Calculated properties

formula  space group  system  theory  remark  log₁₀ cv for 50% Br trapping at 100 °C (cv in vacancies per host atom)  log₁₀ cv for 50% Br trapping at 400 °C (cv in vacancies per host atom)  log₁₀ cv for 50% Br trapping at 800 °C (cv in vacancies per host atom)
HfN (hafnium(III) nitride)  Fm-3m  bromine trapped by the nitrogen vacancy  PBEsol on rescaled r²SCAN geometries  not checked against measurements; the small cell strains the interstitial, raising its energy  -81.6  -45.0  -28.0
Ni3Si (trinickel silicide)  Pm-3m  bromine trapped by the silicon vacancy  PBEsol on rescaled r²SCAN geometries  not checked against measurements; the small cell strains the interstitial, raising its energy  -92.3  -50.9  -31.6